amorphous InGaZnO4 (a-InGaZnO4), In atom (neighbours O at 2.06, 2.08, 2.16, 2.28 and 2.38 Å; H at 2.35 Å; nearest metal Zn at 3.18 Å; 2.35 Å from the defect) at interstitial H (charge 0; as H on metal; nearest metals Zn at 1.7 Å, Zn at 1.8 Å, In at 2.4 Å, Zn at 2.5 Å and In at 3.2 Å)
functional: r2SCAN
remark: a learned potential made the glass; this form is never the stable one in HSE06
s-orbital spin population in the atom's PAW sphere: -0.004 electrons
p component of the local spin magnetization in the PAW sphere: -0.005 electrons
d-projected spin population within the atomic PAW sphere: 0.000 electrons

a-In–Ga–Zn–O with cation ratio In:Ga:Zn = 5:1:3, In atom (neighbours O at 2.07, 2.10, 2.12, 2.15 and 2.29 Å; nearest metal In at 3.21 Å; 3.31 Å from the defect) at an O vacancy holding one H (charge 0; as H on metal; the missing O was bonded to 2 In, 1 Ga and 1 Zn; nearest metals In at 2.0 Å, In at 2.0 Å, In at 2.6 Å, In at 3.3 Å and Ga at 3.5 Å)
functional: HSE06 on r²SCAN geometries
remark: a learned potential made the glass; the structure isn't a minimum in HSE06; it may ionize in a larger cell; this form is never the stable one in HSE06
s-orbital spin population in the atom's PAW sphere: 0.006 electrons
p component of the local spin magnetization in the PAW sphere: 0.001 electrons
d-projected spin population within the atomic PAW sphere: 0.000 electrons

a-InGaO (In:Ga = 1:5), Ga atom (neighbours O at 1.85, 1.88 and 1.90 Å; nearest metal Ga at 3.18 Å; 2.13 Å from the defect) with the most spin in its sphere at interstitial H (charge 0; as a hydroxyl; nearest metals Ga at 2.1 Å, Ga at 2.4 Å, In at 2.7 Å, Ga at 2.7 Å and Ga at 3.3 Å)
functional: r2SCAN
remark: a learned potential made the glass; this form is never the stable one in HSE06
s-orbital spin population in the atom's PAW sphere: 0.145 electrons
p component of the local spin magnetization in the PAW sphere: 0.118 electrons
d-projected spin population within the atomic PAW sphere: 0.010 electrons

amorphous Ga-Zn oxide (Ga:Zn = 1:5), O atom (neighbours Ga at 1.85 Å (which has 4 O), Zn at 1.96 Å (3 O), Zn at 2.09 Å (5 O), Zn at 2.13 Å (4 O); 3.35 Å from the defect) at an O vacancy (charge +1; the missing O was bonded to 4 Zn; nearest metals Zn at 1.8 Å, Zn at 1.9 Å, Zn at 2.0 Å, Zn at 2.4 Å and Zn at 3.1 Å)
functional: r2SCAN
remark: a learned potential made the glass; this form is never the stable one in HSE06
s-orbital spin population in the atom's PAW sphere: 0.005 electrons
p component of the local spin magnetization in the PAW sphere: 0.045 electrons

a-In–Ga–Zn–O with cation ratio In:Ga:Zn = 2:1:2, O atom (neighbours Ga at 1.84 Å (which has 3 O), In at 2.12 Å (4 O), In at 2.24 Å (6 O); 3.06 Å from the defect) at an O vacancy (charge +1; the missing O was bonded to 2 In, 1 Ga and 1 Zn; nearest metals Ga at 1.8 Å, Zn at 1.9 Å, In at 2.7 Å, In at 2.8 Å and Zn at 3.3 Å)
functional: HSE06 on r²SCAN geometries
remark: a learned potential made the glass; this form is never the stable one in HSE06
s-orbital spin population in the atom's PAW sphere: 0.005 electrons
p component of the local spin magnetization in the PAW sphere: 0.052 electrons

a-GaZnO (Ga:Zn = 5:1), O atom (neighbours Ga at 1.87 Å (which has 3 O), Ga at 1.89 Å (5 O), Ga at 1.89 Å (5 O); 2.86 Å from the defect) at an O vacancy holding one H (charge 0; as H on metal; the missing O was bonded to 2 Ga and 1 Zn; nearest metals Ga at 1.6 Å, Ga at 1.8 Å, Zn at 2.2 Å, Ga at 2.9 Å and Ga at 3.1 Å)
functional: r2SCAN
remark: a learned potential made the glass; it may ionize in a larger cell; this form is never the stable one in HSE06
s-orbital spin population in the atom's PAW sphere: 0.007 electrons
p component of the local spin magnetization in the PAW sphere: 0.063 electrons

a-GaZnO (Ga:Zn = 1:1), Zn atom (neighbours O at 1.96, 1.97, 1.99 and 2.01 Å; nearest metal Zn at 2.86 Å; 5.09 Å from the defect) at an O vacancy (charge +1; the missing O was bonded to 1 Ga and 3 Zn; nearest metals Ga at 1.9 Å, Zn at 2.5 Å, Zn at 2.6 Å, Zn at 2.7 Å and Ga at 3.6 Å)
functional: HSE06 on r²SCAN geometries
remark: a learned potential made the glass; this form is never the stable one in HSE06
s-orbital spin population in the atom's PAW sphere: 0.002 electrons
p component of the local spin magnetization in the PAW sphere: 0.002 electrons
d-projected spin population within the atomic PAW sphere: 0.001 electrons

a-In–Ga–Zn–O with cation ratio In:Ga:Zn = 1:3:2, In atom (neighbours O at 2.09, 2.10, 2.16, 2.19 and 2.23 Å; nearest metal Ga at 3.16 Å; 2.49 Å from the defect) at an O vacancy (charge +1; the missing O was bonded to 3 In and 1 Ga; nearest metals Ga at 1.8 Å, In at 2.4 Å, In at 2.5 Å, In at 2.6 Å and Zn at 3.0 Å)
functional: HSE06 on r²SCAN geometries
remark: a learned potential made the glass; this form is never the stable one in HSE06
s-orbital spin population in the atom's PAW sphere: 0.004 electrons
p component of the local spin magnetization in the PAW sphere: 0.001 electrons
d-projected spin population within the atomic PAW sphere: 0.002 electrons

a-InGaO (In:Ga = 2:1), In atom (neighbours O at 2.09, 2.09, 2.13, 2.20, 2.37 and 2.38 Å; nearest metal Ga at 3.25 Å; 2.84 Å from the defect) at interstitial H (charge 0; as H on metal; nearest metals In at 2.1 Å, Ga at 2.7 Å, In at 2.8 Å, In at 3.2 Å and Ga at 3.2 Å)
functional: HSE06 on r²SCAN geometries
remark: a learned potential made the glass; the structure isn't a minimum in HSE06; this form is never the stable one in HSE06
s-orbital spin population in the atom's PAW sphere: -0.002 electrons
p component of the local spin magnetization in the PAW sphere: 0.000 electrons
d-projected spin population within the atomic PAW sphere: 0.002 electrons

amorphous Ga2O3 (a-Ga2O3), O atom (neighbours Ga at 1.85 Å (which has 4 O), Ga at 1.88 Å (4 O), Ga at 2.08 Å (5 O); 2.62 Å from the defect) at an O vacancy holding one H (charge 0; as H on metal; the missing O was bonded to 3 Ga; nearest metals Ga at 1.7 Å, Ga at 1.8 Å, Ga at 2.1 Å, Ga at 3.4 Å and Ga at 3.4 Å)
functional: r2SCAN
remark: a learned potential made the glass; this form is never the stable one in HSE06
s-orbital spin population in the atom's PAW sphere: 0.003 electrons
p component of the local spin magnetization in the PAW sphere: 0.030 electrons

a-In–Ga–Zn–O with cation ratio In:Ga:Zn = 2:1:1, O atom (neighbours Ga at 1.86 Å (which has 3 O), Zn at 2.02 Å (4 O), In at 2.20 Å (6 O), Zn at 2.37 Å (6 O); 3.02 Å from the defect) at an O vacancy (charge +1; the missing O was bonded to 1 Ga and 2 Zn; nearest metals Ga at 1.8 Å, Zn at 2.0 Å, Zn at 2.8 Å, Zn at 3.0 Å and Zn at 3.3 Å)
functional: HSE06 on r²SCAN geometries
remark: a learned potential made the glass; this form is never the stable one in HSE06
s-orbital spin population in the atom's PAW sphere: 0.005 electrons
p component of the local spin magnetization in the PAW sphere: 0.055 electrons

a-In–Ga–Zn–O with cation ratio In:Ga:Zn = 1:1:2, O atom (neighbours Ga at 1.81 Å (which has 3 O), In at 2.07 Å (5 O), In at 2.16 Å (5 O); 2.71 Å from the defect) at an O vacancy (charge +1; the missing O was bonded to 1 In and 2 Ga; nearest metals Ga at 1.8 Å, In at 2.3 Å, Ga at 3.0 Å, Zn at 3.1 Å and Ga at 3.4 Å)
functional: HSE06 on r²SCAN geometries
remark: a learned potential made the glass; it may ionize in a larger cell; this form is never the stable one in HSE06
s-orbital spin population in the atom's PAW sphere: 0.013 electrons
p component of the local spin magnetization in the PAW sphere: 0.062 electrons

a-In–Ga–Zn–O with cation ratio In:Ga:Zn = 1:3:6, Zn atom (neighbours O at 1.91, 1.98, 2.00 and 2.09 Å; nearest metal Ga at 2.76 Å; 3.48 Å from the defect) at interstitial H (charge 0; as H on metal; nearest metals Zn at 1.8 Å, Zn at 1.8 Å, Ga at 2.4 Å, Ga at 2.7 Å and Zn at 3.0 Å)
functional: HSE06 on r²SCAN geometries
remark: a learned potential made the glass; the structure isn't a minimum in HSE06; this form is never the stable one in HSE06
s-orbital spin population in the atom's PAW sphere: -0.001 electrons
p component of the local spin magnetization in the PAW sphere: 0.000 electrons
d-projected spin population within the atomic PAW sphere: 0.002 electrons

a-InZnO (In:Zn = 1:2), O atom (neighbours Zn at 1.99 Å (which has 4 O), Zn at 1.99 Å (4 O), Zn at 1.99 Å (4 O), In at 2.28 Å (6 O); H at 2.17 Å; 2.17 Å from the defect) at interstitial H (charge 0; as H on metal; nearest metals Zn at 1.7 Å, In at 2.0 Å, Zn at 2.3 Å, In at 2.8 Å and In at 2.9 Å)
functional: HSE06 on r²SCAN geometries
remark: a learned potential made the glass; the structure isn't a minimum in HSE06; this form is never the stable one in HSE06
s-orbital spin population in the atom's PAW sphere: 0.006 electrons
p component of the local spin magnetization in the PAW sphere: 0.167 electrons